Calculated properties

Q: What does RPBE//rev-vdW-DF2 give for the reaction Si3H8* → SiH3SiHSiH3* + H* on Si-terminated Mo5Si3(110) (remark: it probably has a faster way to split; a reactant or product has no intact minimum)?
A: The E$_{TS}$ relative to the gas-phase reactant is 0.37 eV.